Crystal & Symmetry & System & Functional & Remark & Result \\
\hline
Ti-N bond-breaking reaction in wet etching of an oxidized titanium nitride surface (modeled as the cluster TiF$_3$-NH$_2$) by aqueous H$_3$PO$_4$ & - & microsolvated by 3 extra waters, 1 mol/L etchant, metal binds the entering ligand first & ωB97M-V/SMD//B3LYP-D4 & this method missed its lab check; includes the metal's uptake of water; the metal may hold too few waters & ΔG$_{PC}$ relative to isolated reactants (T = 25 °C) -136.6 kJ/mol \\
baddeleyite (zirconium oxide) & - & N$_{\mathrm{O}}$–La$_{\mathrm{Zr}}$ center, charge -1, spin 1/2, on the O site with 4 Zr at a mean 2.21 Å, about C1 symmetry, nucleus: N with 3 Zr at 2.19 to 2.28 Å and 1 La at 2.44 Å, part of the defect and with the most spin & HSE06 & this charge is never the stable one & a$_{iso}$(¹⁴N) 18.6 MHz; dipolar hyperfine coupling T of ¹⁴N (A∥ = A$_{iso}$ + 2T) 36.6 MHz; C$_Q$(¹⁴N) 5.75 MHz; η 0.06; integrated spin magnetization in the atom's Voronoi volume 0.820 electrons; PAW-sphere s spin population of the atom 0.017 electrons \\
DB_Si (Ge2O back-bond configuration) near the Si$_{0.75}$Ge$_{0.25}$(001)/SiO$_2$/HfO$_2$ interface (Si$_{0.75}$Ge$_{0.25}$ at the in-plane lattice constant of Si) & - & 0.4 Å into the Si0.75Ge0.25 from interface 4, the lower (001) face of Si0.75Ge0.25 against SiO2, total charge +1, reaction: Si-H → H in one of that atom's back bonds & r²SCAN + harmonic transition-state theory & one path at one site in one model; a carrier stays in the bands, so the reacting atoms have another charge; only H's modes are counted; no tunnelling; the same calculation in HSE06 missed its lab check & ratio of forward rate constants for H and D, k$_f$(H)/k$_f$(D), at 125 °C 1.8; ratio of forward rate constants for H and D, k$_f$(H)/k$_f$(D), at 400 °C 1.6 \\
polar Pca2₁ Hf$_{0.5}$Zr$_{0.5}$O$_2$ with cation-site fractions of 6.25% Ba and 12.5% Nb & - & stress-free, one Hf$_{13}$Zr$_{13}$Nb$_4$Ba$_2$O$_{64}$ SQS, most favourable unconstrained ferroelectric reversal path identified in a cell of 32 f.u. & r²SCAN+rVV10 & not checked against measurements; the saddle is unconfirmed & activation barrier for ferroelectric switching 14.5 meV per formula unit \\
Al2SbAs & P-4m2 & Nb on Al's site, an ordered alloy & HSE06 & - & photoluminescence linewidth at 300 K for recombination of a conduction-band electron with the defect in charge state +1 0.21 eV \\
Si$_{0.5}$Ge$_{0.5}$(100)(2×1) with two F per dimer (one on each atom) & - & etch step (*GeF)(*Si)2SiF + HF(g) → (*Si)2SiF2 + *GeHF (HF breaking the Si-Ge dimer bond), initial coordination shell of Si: F at 1.60 Å, two Si at 2.35 and 2.36 Å, Ge at 2.47 Å, rupture of the 2.47 Å bond, supercell area 1.22 nm² & transition-state theory on r²SCAN+rVV10 & this method missed its lab check on barriers; one random arrangement of the alloy & log₁₀[k(25 °C)/s⁻¹] for reaction from the adsorbed complex -9.9; log₁₀[k(250 °C)/s⁻¹] for reaction from the adsorbed complex -0.2; log₁₀[k(600 °C)/s⁻¹] for reaction from the adsorbed complex 5.0 \\
β-Si3N4(0001) with 6.0 F and 6.0 NH per nm² & - & ligand transfer F* + Si(CH3)3(NMe2) → NMe2* + SiF(CH3)3, which hands NMe2 to a top Si atom (originally bonded to 3 N and 1 F), 1.50 nm² cell & r²SCAN+rVV10 & - & ZPE correction to E$_a$ (from the adsorbed state) -0.04 eV; difference in zero-point vibrational energy between the transition state and the separated reactants -0.04 eV; change in zero-point energy on adsorption, before reaction 0 eV; change in zero-point energy from the separated reactants to the separated products 0.00 eV \\
p(2×2)-reconstructed Ge(100) slab (initially adsorbate-free, tilted dimers) with F added at a surface density of 9.4 nm⁻² & - & recoil ejection of F from the surface, PKA: outermost F with 1 F–Ge bond to the surface, E$_{PKA}$ = 5.41 eV, direction: outward normal, cell: 1.28 nm², temperature: 0 K, one trajectory & r²SCAN molecular dynamics & - & backward pull on the F atom 7.73 fs into the trajectory 3.93 eV/Å; backward pull on the F atom 17.74 fs into the trajectory 2.70 eV/Å; backward pull on the F atom 31.65 fs into the trajectory 1.11 eV/Å; backward pull on the F atom 46.77 fs into the trajectory 0.58 eV/Å; backward pull on the F atom 69.65 fs into the trajectory 0.24 eV/Å \\
fluorinated wurtzite ZnO(0001), with 5.6 bridging F per nm² & - & etch step *ZnF2 + HCl(g) → *ZnF2-Cl + H (on 1 F), where Cl is shared with Zn (HCl splitting its H-Cl bond), 1.08 nm² cell & HSE06-D3(BJ)//r²SCAN+rVV10 & not checked against measurements; other bonds change too; the polar slab has an unscreened field; the product isn't quite the equation's & energy change on forming the product from the separated reactants -1.21 eV \\
gaseous Zr(OMe)4(NHMe2)⁺ & - & doublet, in loosely held pieces, cation of: (dimethylamine)tetramethoxozirconium & ωB97X-D3(BJ) & DFT may falsely share the charge between the ion's pieces & net atomic charge of zirconium in the Hirshfeld scheme 0.89 e; Hirshfeld spin density on Zr 0.00 \\
splitting of Co(CH$_2$CHCH$_2$)(CO)$_3$* into Co(CO)$_3$* and CH$_2$CHCH$_2$* on the silicon-terminated (111) face of CoSi$_2$ already carrying 6.1 adsorbed cobalt atoms per square nanometer & - & periodic surface cell of 1.49 square nanometres & harmonic transition-state theory on r²SCAN+rVV10//rev-vdW-DF2 & the same calculation in rev-vdW-DF2 missed its lab check on clean surfaces' barriers; the barrier may be far too high, as the path may not begin at the reactant's lowest pose; may include the slab's own magnetism; a lower path, on which other bonds change too, may exist; only an estimate, as no saddle converged; may be too fast, as any rise to the separated fragments isn't counted & log10 of the probability of reaction per surface impingement from the gas at 300 °C 0.0 \\
amorphous In-Ga oxide (In:Ga = 1:1) & - & O atom (neighbours Ga at 2.01 Å (which has 5 O), In at 2.12 Å (5 O), In at 2.16 Å (5 O), In at 2.32 Å (5 O); 2.4 Å from the defect) at an O vacancy (charge +2; the missing O was bonded to 1 In and 2 Ga; nearest metals Ga at 1.9 Å, Ga at 2.1 Å, In at 2.4 Å, In at 3.4 Å and In at 3.6 Å) & HSE06 on r²SCAN geometries & such values missed their lab check; a learned potential made the glass & ¹⁷O quadrupolar coupling constant C_Q -1.76 MHz; quadrupole asymmetry parameter η 0.68 \\
saddle point for the gas-phase Ru(NH$_2$)F$_4$ + NH$_3$ → Ru(NH$_2$)$_2$F$_3$ + HF protonolysis reaction & - & reaction path with spin multiplicity 2 & ωB97X-D3(BJ) & - & breaking Ru–F bond length 2.20 Å; Mayer bond order for the Ru-F bond being cleaved 0.36; breaking H–N bond length 1.29 Å; Mayer bond order for the H-N bond being cleaved 0.45; length of the developing ruthenium–nitrogen bond 1.99 Å; Mayer bond order of the developing ruthenium–nitrogen bond 0.85 \\
amorphous InZnO_x (In/Zn = 1/5) & - & O atom (bonded to 4 Zn; 2.93 Å from the defect) at an O vacancy holding one H (charge +1; as H on metal; the missing O was bonded to 2 In and 2 Zn; nearest metals Zn at 1.9 Å, In at 2.2 Å, In at 2.4 Å, Zn at 2.7 Å and Zn at 3.6 Å) & r2SCAN & such values missed their lab check; a learned potential made the glass & ¹⁷O quadrupolar coupling constant C_Q 1.71 MHz; quadrupole asymmetry parameter η 0.37 \\
rupture of the Si–N bond of Si(OSiH$_3$)$_3$-NHSiH$_3$ (a model cluster for silicon oxynitride) by a water molecule with the aid of NH$_3$ in aqueous solution & - & explicit solvation by 3 further H2O, 1 mol dm⁻³ etchant, by an associative mechanism & LC-ωPBE-D3(BJ)/SMD//B3LYP-D4 & this method missed its lab check & G(TS4) − G(separated reactants) for Si-N cleavage at 25 °C 33.8 kJ/mol; ΔG$_{PC}$ relative to isolated reactants (T = 25 °C) -3.5 kJ/mol \\
Aurivillius-phase SrBi2Ta2O9 & Cmc21 & Ga on Ta's site & r2SCAN & this charge state isn't settled & QTAIM charge of the Ga atom with the defect in the +2 charge state 2.01 e; QTAIM charge of the Ga atom with the defect in the +1 charge state 2.03 e \\